Computed values

## BaCuTeF (P21/m)
DFT (r2SCAN) results
E_form: -2.15 eV atom⁻¹